the study of adsorption in HSE06 (starting from r2SCAN+rVV10's structures) predicts that a (010) slab of Cu$_{3}$I$_{2}$Cl (Cc) has an adsorption energy of CO by HSE06 of -0.60 eV. B3LYP-D3(BJ) predicts that SiEt3(SMe), 300 °C has a saddle energy on oxide of 1.10 eV and a reaction energy on oxide of -0.80 eV.